Simulation summary

formula  symmetry  method  computed bandgap energy [eV]
Na2CdOsN4  I-42m, #121  HSE06  1.36
CaCu2O4  Ibam, #72  HSE06  2.41